| Crystal | Symmetry | Case | Functional | Remark | Result | experiment |
|---|---|---|---|---|---|---|
| aluminium niobate(0 1 0) surface | Cmmm | 12.9 Å slab | HSE06@PBE | - | valence band maximum below the vacuum level 8.24 eV | - |
| hexagonal diamond tin | P6₃/mmc | - | LDA | - | length of lattice vector a 4.559 Å; c-axis lattice parameter 7.496 Å | - |
| ordered In₀.₄Ga₀.₂Al₀.₄P(0 1 0) surface | Cm | 6.0 Å slab | HSE06@PBE | - | valence band maximum below the vacuum level 5.91 eV | - |
| Sn7S2Se5 | C2/m | (100) surface, 8.4 Å film | PBE | - | vacuum work function 4.54 eV | - |
| NiCu₂(1 1 0) surface | Immm | 10.2 Å slab | PBE | doubtful | DOS near EF (about ±0.2 eV) 0.655 states/eV per atom | - |
| kyanite (Al₂SiO₅) | - | neutral point defect V_O (site 9 of 10), 32-atom supercell, referenced to the pure elements | PBE+D3 | doubtful: it includes the strain energy of another functional's geometry | defect formation enthalpy ΔHf 6.13 eV | - |
| NiZnAl₂(1 0 0) surface | P2₁/m | 18.6 Å slab | PBE | - | average distance from each atom to its closest neighbor 2.486 Å; geometric slab thickness excluding atomic radii 17.24 Å; minimum interatomic distance 2.421 Å | - |
| zirconium mononitride | P6₃/mmc | neutral point defect Bᵢ, 36-atom supercell | PBE | - | largest host-atom relaxation distance 1.549 Å | - |
| antimony(III) selenide | - | neutral point defect V_Se (3-fold site) in a sheet, 35-atom supercell | revPBE+D3(BJ) | - | electron affinity (EA) 4.41 eV | - |
| NbSiC₂(112̄0) surface | R3m | 9.6 Å slab | PBEsol | - | DOS near EF (about ±0.2 eV) 0.322 states/eV per atom | - |
| cubic rubidium hexaiodostannate | - | - | PET-OMat-S (machine-learned potential) | - | G_VRH 3.35 GPa; Young's modulus (Voigt–Reuss–Hill average) 8.73 GPa; second-order elastic constant C11 10.16 GPa; second-order elastic constant C12 6.03 GPa; second-order elastic constant C44 4.63 GPa; νH 0.303 | - |
| rock-salt lead(II) selenide(0 0 1) surface | - | 15.3 Å slab | r2SCAN | doubtful: it includes the strain energy of another functional's geometry | surface energy σ 0.25 J/m² | - |
| FePdSi2 | P21 | (001) surface, 4.7 Å film | LDA | doubtful | valence band maximum below the vacuum level 5.01 eV | - |
| HfSnO4 | P21/c | (001) surface, 5.4 Å film | PBE0@PBE | - | computed minimum direct energy gap 4.788 eV | - |
| ordered Sn₀.₅Si₀.₅O₂(0 1 0) surface | Cmmm | 12.9 Å slab | PBEsol | - | electron affinity (EA) 5.82 eV | - |
| ordered CuIn₀.₂₅Ga₀.₂₅Al₀.₅O₂ | P2/m | - | PBE | - | electron effective mass m* 0.53 m₀ | - |
| Zr2N | P42/mnm | - | LDA | - | DOS near EF (about ±0.4 eV) 0.522 states/eV per atom | - |
| ScTaRu₂(1 1 0) surface | Fm3̄m | 6.7 Å slab | LDA | doubtful | density of states at the Fermi level 0.987 states/eV per atom | - |
| ordered GaP₀.₂As₀.₈(112̄0) surface | R3m | 4.0 Å slab | PBEsol | - | average distance from each atom to its closest neighbor 2.367 Å; geometric slab thickness excluding atomic radii 2.553 Å; minimum interatomic distance 2.287 Å | - |
| beta-nickel diarsenide(0 0 1) surface | - | 3.6 Å slab | PBEsol | - | vacuum work function 5.14 eV | - |
| ordered Sn₀.₅Ge₀.₅Se₀.₅Te₀.₅ | Pmc2₁ | sheet, 1-layer slab | PBE | doubtful | electron affinity (EA) 3.32 eV | - |
| indium(III) nitride(101̄0) surface | - | 12.3 Å slab | HSEsol | - | computed bandgap 0.87 eV | bulk InN (P63mc): band gap = 0.7 eV (approximate) |
| tetragonal diiron arsenide(1 0 0) surface | P4/nmm | 5.5 Å slab | r2SCAN | - | vacuum work function 4.68 eV | - |
| ordered Ta₀.₂₅Nb₀.₇₅O₂(0 1 0) surface | Cmmm | 3.5 Å slab | PBE | - | vacuum work function 5.43 eV | - |